Calculated properties

(benzene)(1,3-cyclohexadiene)ruthenium adsorbed on a full inhibitor layer of acetic acid (bound by AcOH + OH* → C2H3O2* + H2O; 3.4 per nm²) on a-SiO₂ slab with 4.1 surface OH per nm² (cell footprint 1.45 nm²) was studied in transition-state theory on rev-vdW-DF2//r2SCAN+rVV10 (remark: not checked against measurements; one patch of a glass that a learned potential made; the slab has a lower form; with estimated vibrations), where its activation energy of non-dissociative desorption at 250 °C (Arrhenius) equals 0.55 eV, its decadic logarithm of the molecular desorption rate constant in s⁻¹ at 150 °C equals 11.3 and its decadic logarithm of the molecular desorption rate constant in s⁻¹ at 250 °C equals 12.6.